First-principles data

PBEsol on HSE06 bands with spin–orbit coupling run on cubic caesium potassium antimonide finished: orientation-averaged electron mobility at room temperature = 233.7 cm²/(V s), average electron mobility μ_e parallel to the strain plane at room temperature = 233.7 cm²/(V s), μ_e,⊥(300 K) along the strain-plane normal = 233.7 cm²/(V s)
r2SCAN+D3(BJ) run on Cs2NaIrCl6 (Fm-3m), -0.8% uniaxial strain along [110] (remark: without LO-TO splitting) finished: maximum zone-center phonon frequency (no LO-TO splitting) = 334 cm-1
WC run on ZrNi6Al (P4/mmm), at 16 GPa finished: mean density of states in a window of roughly ±0.2 eV centred on E_F = 0.683 states/eV per atom
HSE06+D3(BJ) run on MgVBr4 (P2/m) finished: total magnetic moment per atom = 0.50 μB/atom